With r2SCAN, we obtain for an antimony dopant on a silicon site (SbSi) in 4H-SiC (2b site, CN = 4 (C), d_avg = 1.89 Å) a Bader charge of the Sb atom (defect charge +1) of 1.75 e. Calculations on gaseous GaFBr (name: bromofluorogallium) with CCSD(T)//ωB97X-D3(BJ) (remark: not checked against measurements) yield a vertical ionization energy of 9.47 eV, an adiabatic ionization energy of 8.40 eV, a vertical electron affinity of 2.52 eV, an adiabatic electron affinity of 3.07 eV and an anion vertical detachment energy of 3.61 eV. Calculations on the reaction SiMe3(NMe2) → SiMe3* + NMe2* (SiMe3(NMe2) = (dimethylamino)trimethylsilane) on amorphous InGaZnO4 with 6.9 OH/nm² (cell footprint 1.16 nm², gas pressure set to 10 Pa) with transition-state theory on r2SCAN+rVV10 (remark: this method missed its lab check on sticking probabilities; a lower path may exist; one patch of a glass that a learned potential made; the product can fall back, so it assumes a further step that takes 1 s; the slab has a lower form; with estimated vibrations) yield a log10 of the net rate per site in s⁻¹, ignoring competing reactions (150 °C) of -2.2, a log10 of the net rate per site in s⁻¹, ignoring competing reactions (250 °C) of -2.8, a log10 of the net rate per site in s⁻¹, ignoring competing reactions (350 °C) of -4.9 and a log10 of the net rate per site in s⁻¹, ignoring competing reactions (450 °C) of -6.5. With HISS, we obtain for N on O's site in amorphous Ga2O3 (at an O site originally bonded to Ga at 1.81 Å, Ga at 1.87 Å, Ga at 1.92 Å) (remark: a learned potential made the glass; not checked against measurements, and a related check on crystals missed; a single hole may be bound too weakly; one site in one model) an effective correlation energy U of 0.24 eV. With r2SCAN+rVV10, we obtain for wurtzite-type AlN with calcium substituted on 16.7% and titanium on 16.7% of the cation sites ((0001) film, +3% biaxial strain, one Al32Ca8Ti8N48 SQS) a mean Bader charge of Al of 2.48 e, a mean Bader charge of Ca of 1.45 e, a mean Bader charge of Ti of 2.03 e and a mean Bader charge of N of -2.23 e. With r2SCAN ΔSCF on r2SCAN+rVV10 geometries, we obtain for an In atom (in C2H6In; bonded to 2 C, and to 2 Al of the surface) of reacted InMe3 (split into C2H6In (on Al) and CH3 (on Al)) on bare Al(111) (coverage 0.91 per nm²) (remark: not checked against measurements; other products may be lower) a core-level In 3d5/2 binding-energy shift (relative to In bonded to 3 C in gaseous InMe3, after adding the adsorbate-free surface's work function) of -2.63 eV, an initial-state part of the In 3d5/2 shift (relative to In bonded to 3 C in gaseous InMe3, after adding the adsorbate-free surface's work function) of 0.46 eV and a final-state (screening) part of the In 3d5/2 shift (relative to In bonded to 3 C in gaseous InMe3, after adding the adsorbate-free surface's work function) of -3.09 eV. Calculations on the Ta(N(CH3)2)2 surface species on the Si-terminated (10-12) face of TaSi2 with rev-vdW-DF2 (remark: this method missed its lab check) yield a formation energy (against Ta(s), CH4(g), NH3(g) and H2(g)) of 1.54 eV. With HSE06, we obtain for a magnesium dopant on a molybdenum site (MgMo) in 2H-MoSe2 a distance from the Mg atom to its nearest neighbour, Se (charge 0) of 2.60 Å, a displacement of the Mg atom from the lattice site (charge 0) of 0.02 Å, a distance from the Mg atom to its nearest neighbour, Se (charge -1) of 2.60 Å, a displacement of the Mg atom from the lattice site (charge -1) of 0.03 Å, a distance from the Mg atom to its nearest neighbour, Se (charge -2) of 2.60 Å and a displacement of the Mg atom from the lattice site (charge -2) of 0.04 Å. With HSE06 ΔSCF on r2SCAN+rVV10 geometries, we obtain for a C atom (in C12H14Hf; bonded to 3 C and Hf; C-C 1.41 to 1.49 Å, C-Hf 2.62 Å) of the adsorbed product of the step O-H* + O-Hf(MeCp)2(OMe)* → (O)2Hf(MeCp)2* + MeOH (earlier: Hf(MeCp)2Me(OMe) binds at O-H and loses Me as CH4) on HfO2(-111) (monoclinic, hydroxylated, 2.3 terminal OH nm⁻² + 2.3 bridging OH nm⁻²) (surface coverage 0.76 nm⁻²) (remark: not checked against measurements; the product may have lower forms) a core-level C 1s binding-energy shift (relative to C bonded to 3 C and Hf in gaseous Hf(MeCp)2Me(OMe)) of -0.12 eV. Calculations on interstitial Ta in HfZrO4 [P-1] (an ordered alloy) with HSE06 (remark: a lower state may be missing; this method missed its lab check on levels) yield a zero phonon line (hole capture at charge +3) of 3.03 eV, a relaxation energy (hole capture at charge +3) of 0.77 eV, a mean phonon energy (hole capture at charge +3) of 72 meV, a lower bound on the Huang Rhys factor (hole capture at charge +3) of 10.7, a classical barrier to nonradiative capture (hole capture at charge +3) of 1.65 eV and an emission peak if radiative (hole capture at charge +3) of 2.26 eV. Calculations on the formation of Mo(NH2)F3* and F* from Mo(NH2)F4* on the Mo/N-terminated β-Mo2N(001) slab with harmonic transition-state theory on rev-vdW-DF2 (remark: this method missed its lab check on barriers) yield a log10 of the forward rate constant in s⁻¹ (200 °C) of 4.6, a log10 of the forward rate constant in s⁻¹ (300 °C) of 6.1, a log10 of the forward rate constant in s⁻¹ (400 °C) of 7.2 and a log10 of the backward rate constant in s⁻¹ (300 °C, per site at unit coverages) of 3.3. With RPBE on r2SCAN+rVV10 geometries, we obtain for single Ni atom on unsupported 1H-phase MoSe2 monolayer with one Mo atom removed (remark: the same calculation in r2SCAN+rVV10 missed its lab check) a binding energy (at its deepest site, against the free atom, positive if bound) of 6.19 eV, an energy relative to the free atom (at the transition state for passing through) of -6.03 eV, an energy relative to an adatom on the pristine sheet (at its deepest site) of -3.93 eV and an energy relative to an adatom on the pristine sheet (at the transition state for passing through) of -3.77 eV. Calculations on Si–Si bond scission by H2F3⁻ in water for the silicon model cluster Si(OH)3–SiH3 (explicit solvation by 3 further H2O, 1 mol dm⁻³ etchant, by an associative mechanism) with ωB97M-V/SMD//B3LYP-D4 (remark: this method missed its lab check) yield an electronic energy of the reactant complex relative to the separated reactants of -58.4 kJ/mol, an electronic energy of the first transition state relative to the separated reactants (Si-F forms) of -16.2 kJ/mol, an electronic energy of the intermediate relative to the separated reactants (adduct) of -37.3 kJ/mol, an electronic energy of the second transition state relative to the separated reactants (Si-Si breaks and 4 H transfers) of -7.4 kJ/mol and an electronic energy of the product complex relative to the separated reactants of -185.4 kJ/mol. Calculations on the gas-phase reaction [GaMe2Et]2 → 2 GaMe2Et with r2SCAN-D4//PBE0-D3(BJ) yield a dissociation enthalpy at 298 K of 33.9 kJ/mol. With r2SCAN+rVV10, we obtain for a single Ir adatom on uncoated NiAl(110) (remark: this method missed its lab check on barriers) a hopping diffusion barrier in the easiest direction of 0.709 eV. Calculations on a free-standing (0001) film of 3 cation layers cut from wurtzite (P63mc) GaN (bare, faces named by its polarization as cut) with r2SCAN+rVV10 (remark: not checked against measurements; the film left that phase as it relaxed, and what it became depends on the search) yield a mean bond length of N bound to 3 cations (at the polarization's negative face) of 1.84 Å and a mean Bader charge of N bound to 3 cations (at the polarization's negative face) of -1.63 e. Calculations on an extra Ga atom in amorphous Si4O5N2 (mean over cells' lowest sites) with DD-PBE0 on r2SCAN geometries (remark: not checked against measurements; a learned potential made the glass; charge or spin leaves the guest in some cells) yield a transition level above valence band (+3/+2) of 1.64 eV and a transition level above valence band (+2/+1) of 1.99 eV. Calculations on a 5-layer stack of BN in Ab Bc Ca Bc Cb stacking (atomic planes listed from the bottom, A/B/C for anions and a/b/c for cations) with r2SCAN+rVV10 yield a spacing between the facing atomic planes of layers 1 and 2 (from the bottom) of 3.277 Å, a spacing between the facing atomic planes of layers 2 and 3 (from the bottom) of 3.263 Å, a spacing between the facing atomic planes of layers 3 and 4 (from the bottom) of 3.261 Å and a spacing between the facing atomic planes of layers 4 and 5 (from the bottom) of 3.285 Å. With ωB97X-D3(BJ), we obtain for gaseous Al(CH2SiH2CH2SiH2CH3)(CH3)2 a dipole moment of 1.85 D. With HISS, we obtain for an O vacancy in amorphous In-Ga-Zn oxide (In:Ga:Zn = 3:2:1) (174-atom sample no. 4, Fermi level at the conduction band minimum, against ½O2) (remark: a learned potential made the glass; not checked against measurements) a formation energy at the most stable site (charge +2) of 2.50 eV and a formation energy at the most stable site (charge 0) of 2.92 eV. Calculations on the reaction O-H* + MoO2(acac)2 → O-MoO2(acac)* + Hacac (MoO2(acac)2 = bis(acetylacetonato)dioxomolybdenum) on amorphous TiO2 with 4.1 OH/nm² (1.46 nm² periodic slab model) with optB88-vdW//r2SCAN+rVV10 (remark: r2SCAN+rVV10 missed its lab check on barriers; a lower path may exist; a lower, reacted state exists; one patch of a glass that a learned potential made; the saddle may be that of another motion) yield an activation barrier (from the adsorbed state) of 0.84 eV. Calculations on an isolated pair of neutral B and V atoms (lowest electronic state found, relative to the separate atoms) with scalar-relativistic CCSD(T) (remark: not checked against measurements) yield an interaction energy (0.35 Å apart) of 733.8 eV, an interaction energy (0.4 Å apart) of 525.8 eV, an interaction energy (0.45 Å apart) of 389.7 eV, an interaction energy (0.5 Å apart) of 295.0 eV, an interaction energy (0.6 Å apart) of 170.5 eV and an interaction energy (0.7 Å apart) of 96.54 eV. With BEEF-vdW on rescaled rev-vdW-DF2 geometries, we obtain for Si-terminated ZrSi2(021) with one Zr atom 1.1 Å below the surface replaced by Sb (axes c < a < b, Sb relaxes off the site) (remark: the same calculation in rev-vdW-DF2 missed its lab check on pure metals) a substitution energy (Sb taken from gaseous SbH3 minus 3/2 H2, Zr returned to solid Zr) of 1.53 eV. Calculations on the gas-phase reaction Pt(MeCp)Me3 + SiH4 → Pt(MeCp)HMe2 + SiH3Me with r2SCAN-D4//PBE0-D3(BJ) (remark: not checked against measurements) yield a reaction enthalpy at 298 K of -54.8 kJ/mol. Calculations on an adlayer of SiH on Si-terminated hexagonal MoSi2(10-11) (1.07 nm² cell) with optB88-vdW//rev-vdW-DF2 (remark: not checked against measurements) yield a mean formation energy per adsorbate (0.9 per nm², against SiH4(g) and H2(g)) of -0.71 eV, a mean formation energy per adsorbate (3.7 per nm², against SiH4(g) and H2(g)) of -0.61 eV, a mean formation energy per adsorbate (5.6 per nm², against SiH4(g) and H2(g)) of -0.44 eV, a mean formation energy per adsorbate (7.5 per nm², against SiH4(g) and H2(g)) of -0.40 eV, a mean formation energy per adsorbate (9.4 per nm², against SiH4(g) and H2(g)) of -0.29 eV and a mean formation energy per adsorbate (11.2 per nm², against SiH4(g) and H2(g)) of -0.20 eV. Calculations on the reaction Ir(MeCp)(chd)* + H* → Ir(chd)* + MeCpH* on Ir(211) (MeCpH: 1-methylcyclopentadiene, chd: 1,3-cyclohexadiene) with optB88-vdW//rev-vdW-DF2 (remark: the same calculation in rev-vdW-DF2 missed its lab check; the saddle is only one stage's, and another may be higher; DFT didn't follow the whole path) yield an activation barrier from the separately adsorbed reactants of 2.22 eV. With r2SCAN+rVV10, we obtain for the reaction Al-N + NH3 → Al-NH2 + H-N of one molecule with one Al-N bond in glassy AlN (at one 1.86 Å bond picked for a low product, with the attacked Al bonded to 4 N, and the leaving N to 4 Al at angles of 94°, 101° and 139° to the bond) (remark: a learned potential made the glass; other bonds change too; includes a lasting rearrangement of the glass) a zero-point correction to the energy of the molecule beside the bond before it reacts (relative to the free gas and the empty glass) of 0.14 eV. Calculations on polar orthorhombic (Pca21) ZrO2 with Bi on 12.5% of the cation sites and compensating vacancies on 3.12% of the O sites (stress-free, one quasi-random Zr28Bi4O62 cell, single domain, axis 1 the long one and 3 along the polarization as counted from fluorite) with PBEsol (remark: not checked against measurements) yield an elastic constant C44 of 70 GPa, an elastic constant C55 of 38 GPa and an elastic constant C66 of 89 GPa. With one-shot HSE06 on r2SCAN+rVV10 orbitals and geometries, we obtain for a free-standing (01-11) film of 6 cation layers cut from hexagonal (P-3m1) La2O3 (3.9 x 3.9 x 6.1 Å reference cell for hkl, uncovered surfaces) (remark: not checked against measurements; the k-mesh can miss a band edge) an ionisation energy (mean of both faces) of 5.77 eV, an electron affinity (mean of both faces) of 1.01 eV and a theoretical band gap (counting any surface states) of 4.76 eV. With r2SCAN + spin-orbit coupling + Boltzmann transport with a constant mean free path, we obtain for Heusler Ni2TaGa (r2SCAN-optimized geometry) (remark: the same calculation in r2SCAN missed its lab check; the lattice has imaginary phonons at 295 K in one or more functionals) an ordinary weak-field Hall coefficient at 295 K (negative if electron-like) of 2.86 ×10⁻¹⁰ m³/C. With r2SCAN, we obtain for a Zn atom (bonded to 4 O; 3.71 Å from the defect) at an O vacancy holding one H (charge -1; as H on metal; the missing O was bonded to 1 In, 1 Ga and 2 Zn; nearest metals Zn at 2.0 Å, Ga at 2.0 Å, In at 2.1 Å, Zn at 2.3 Å and Zn at 3.4 Å) in amorphous In-Ga-Zn oxide (In:Ga:Zn = 1:1:2) (remark: such values missed their lab check; a learned potential made the glass; it may ionize in a larger cell; metals trap two of the electrons, and in HSE06 such forms are almost never as stable as charge +1) a quadrupole coupling C_Q of ⁶⁷Zn of 18.0 MHz and a field-gradient asymmetry η of 0.67. Calculations on one CO2 molecule in amorphous SiO2 of low density (at one cell's lowest site, centred 2.85 Å from the nearest atom of the undisturbed glass, closest contact C to O 2.86 Å) with r2SCAN on r2SCAN+rVV10 geometries (remark: not checked against measurements; the glass is a bond-switching model) yield a solution energy (from the free gas, negative if bound) of -0.23 eV.